DFT results

According to SG4, Y4SeO2 [R-3m] has a mean atomic volume of 18.9 Å³/atom.

According to r2SCAN-L, LuBiO4 [P21/c] (remark: doubtful) has a harmonic average of the effective mass of holes over crystal directions of 3.460 m_e.